Simulation summary

α-cristobalite SiO2(101) with 4.9 single silanols per nm², etch step (*O)SiF3 + PF5(g) → *OPF4 + SiF4(g) (PF5 breaking the last Si-O back bond; once the site has reacted with 2 HF), 1.63 nm² cell by r2SCAN+rVV10 => change in perpendicular dipole moment per cell from the starting surface to the end of the step (positive towards the vacuum, any evolved gas removed) 0.06 e Å